(001) La<sub>2</sub>Sb surface (Pnma, No. 62), d<sub>slab</sub> = 15.7 Å; DFT (r2SCAN); workfunction: 2.68 eV
(100) Ca<sub>3</sub>Ag<sub>2</sub>Zn surface (Cmmm, No. 65), d<sub>slab</sub> = 12.8 Å; DFT (r2SCAN); workfunction: 2.90 eV
(100) orthorhombic Pt<sub>3</sub>Si surface, d<sub>slab</sub> = 13.8 Å; hybrid DFT (HSE06); workfunction: 5.00 eV
Cr<sub>3</sub>N<sub>2</sub>, slab model of the (0001) surface, ≈7 Å thick, N → O substitution at the outermost N sites; BLYP; workfunction: 4.84 eV
(10-10) Ni3Sn-type Ni<sub>3</sub>In surface, d<sub>slab</sub> = 9.1 Å; DFT-PBEsol; workfunction: 4.50 eV
(110) Sc<sub>2</sub>NiAl surface (P4/mmm, No. 123), d<sub>slab</sub> = 9.1 Å; hybrid DFT (HSE06); workfunction: 3.71 eV
NiAu<sub>2</sub>, slab model of the (001) surface, ≈13 Å thick, Au → Cu substitution at the outermost Au sites; DFT (r2SCAN) (remark: doubtful); workfunction: 4.47 eV
(001) K<sub>3</sub>WS<sub>4</sub> surface (I-43m, No. 217), d<sub>slab</sub> = 19.0 Å; hybrid DFT (HSE06); workfunction: 3.09 eV
Sc2Pd3Sn2 (R3m), (11-20) surface, 11.3 Å film; DFT (LDA); workfunction: 3.90 eV
(001) Au<sub>2</sub>GeBi<sub>2</sub> surface (P-1, No. 2), d<sub>slab</sub> = 9.0 Å; HSE12s (remark: doubtful); workfunction: 4.02 eV
HfIn<sub>2</sub>, slab model of the (001) surface, with a thickness of about 13 Å; rev-vdW-DF2; workfunction: 4.11 eV
Hf<sub>2</sub>TaS<sub>4</sub>Se<sub>2</sub> (C2/m, No. 12), 2D sheet, number of layers: 1; SCAN+rVV10; workfunction: 5.23 eV